DFT results

DFT-r2SCAN gives CuAuCdO (Pmma) a calculated band-gap energy of 0.00 eV. DFT-HSE06 predicts that Sc3AlC2OF2 (P63mc) has a calculated band-gap energy of 0.79 eV. PBE0 gives BaLaCu2O4 (Pmma) a calculated band-gap energy of 3.74 eV. r2SCAN+rVV10 gives MgSc2HfSe6 (C2/m) (no spin) a calculated band-gap energy of 1.07 eV.